Computed values

| compound | space group | functional | result |
|---|---|---|---|
| Pr2Pt2Sc | Immm | r2SCAN | formation enthalpy -1.01 eV per atom |
| As2GaLaTh2 | Imm2 | r2SCAN | volume per atom 28.4 Å^3/atom |